Simulation summary

| crystal | functional | remark | result |
|---|---|---|---|
| Ru adatom on free-standing graphene with a 21.8° tilt grain boundary of pentagon-heptagon pairs | rev-vdW-DF2 on r2SCAN+rVV10 geometries | the same calculation in r2SCAN+rVV10 missed its lab check | energy relative to an adatom on the pristine sheet at its deepest site -0.29 eV |
| single sulfur atom on a suspended graphene membrane with one six-membered ring removed and the 6 pore-rim atoms replaced by oxygen | RPBE-D3(0) on r2SCAN+rVV10 geometries | r2SCAN+rVV10 missed the one such barrier measured; partly strain, at r2SCAN+rVV10's lattice constant | energy relative to an adatom on the pristine sheet, at the transition state for passing through 0.85 eV |